rhombohedral Al5PBi2Sb2 (R3m); PBEsol; lowest optical phonon at the zone centre (negative if imaginary): 27.60 cm⁻¹
NaInZrF6 (P312); HISS (remark: doubtful); hole mass (harmonic mean over directions): 2.448 m_e
Na2TlPSe4 (I-42m); r2SCAN; lattice constant a: 7.424 Å; lattice constant c: 8.239 Å; density: 4.368 g/cm³; mean distance to the nearest neighbour: 2.529 Å; shortest distance from Tl to its first shell of neighbours: 3.435 Å; longest distance from Tl to its first shell of neighbours: 4.245 Å
triclinic CsLi2N (P1); HSE06; theoretical smallest direct gap: 1.640 eV
orthorhombic Y3NbO7 (Cmcm); SevenNet-l3i5 (machine-learned potential) (remark: without LO-TO splitting); highest zone-center phonon frequency: 858 cm⁻¹
tetragonal Li2RaGeSe4 (I-42m), +1.6% (001) biaxial strain, out-of-plane dimension fixed; B3PW91; theoretical band gap: 2.9 eV
tetragonal NaTl2NbSe4 (I-42m); AM05 (remark: doubtful); mean electron effective mass: 0.86 electron masses
tetragonal Pd3Ag (I4/mmm); HSE06; volume: 16 Å³ per atom
Cs2Sn2Br3Cl2I (Amm2); HSE06; volume: 41 Å³ per atom
CaTlSbBr6 (P312); MVS; theoretical band gap: 3.0 eV
monoclinic PbSnSe2 (Cm); rVV10; volume: 30 Å³ per atom
triclinic Ag2InAlSeS3 (P1); PBEsol (remark: doubtful); static dielectric constant: 10